oxygen interstitial in melt-quenched amorphous InGaZnO4 (270 K/ps), at a site where it rests at charge 0 as a peroxide ion, with O bonded to Zn at 2.00 Å, In at 2.07 Å, Ga at 2.30 Å, and O bonded to Ga at 1.95 Å, In at 2.31 Å, In at 2.56 Å
functional: HSE06
remark: a learned potential made the glass; not checked against measurements, and a related check on crystals missed; a single hole may be bound too weakly; one site in one model
charge-state transition level (0/1-) under the CBM: 0.74 eV
charge-state transition level (0/1-) referenced to the VBM: 1.86 eV